Calculated properties

compound; symmetry; method; Hill shear modulus [GPa]; E_Hill [GPa]; C11 [GPa]; C12 [GPa]
Sn₃S₅Se; P3m1; PBE+D3(BJ); 22.51; 55.68; 121.8; 32.29